First-principles data

WTiSi₂ (No. 187), (010) slab, film 4.5 angstroms in thickness by DFT-r2SCAN (remark: doubtful: it includes the strain energy of another functional's geometry) -> E_surf 2.14 J m-2
MnZnO₂ (No. 187), (112̄0) slab, film 7.1 angstroms in thickness by rigid-ion Morse (force field) (remark: not the ground state) -> E_surf 0.98 J m-2
InBi (indium bismuthide) (No. 216), (110) slab, film 12.1 angstroms in thickness by WC -> E_surf 0.36 J m-2
ordered ZnSe₀.₄Te₀.₆ (No. 160), (112̄0) slab, film 8.5 angstroms in thickness by DFT-PBE -> E_surf 0.22 J m-2
Ga₂AlP₂As (No. 8), (010) slab, film 3.9 angstroms in thickness by DFT-PBEsol -> E_surf 0.69 J m-2
PdNiSi₄ (No. 166), (112̄0) slab, film 5.9 angstroms in thickness by DFT-PBEsol -> E_surf 1.28 J m-2
MgScGaO₄ (No. 160), (112̄0) slab, film 8.2 angstroms in thickness by SevenNet-0 (machine-learned potential) (remark: doubtful: the cells may differ in a second way, such as a distortion that only some of them made, so their differences needn't come from the stated change) -> E_surf 1.13 J m-2
AlNbO₄ (aluminum niobate) (No. 60), (010) slab, film 11.3 angstroms in thickness by DFT-PBEsol -> E_surf 1.15 J m-2
ordered Sn₀.₅Si₀.₅O₂ (No. 113), (100) slab, film 8.9 angstroms in thickness by PET-MAD-S 1.6 (machine-learned potential) -> E_surf 1.08 J m-2
TiPd₂Ag (No. 59), (100) slab, film 4.6 angstroms in thickness by MACE-MPA-0 (machine-learned potential) -> E_surf 1.15 J m-2
orthorhombic palladium monosilicide, (100) slab, film 11.1 angstroms in thickness by DFT-PBEsol -> E_surf 1.81 J m-2
alpha-quartz silica, (101̄0) slab, film 5.7 angstroms in thickness by DFT (LDA) (remark: doubtful: it includes the strain energy of another functional's geometry) -> E_surf 2.16 J m-2; vs experiment: surface energy = 1.03 J/m² (quartz, single crystal, (10-10) face, fracture surface energy)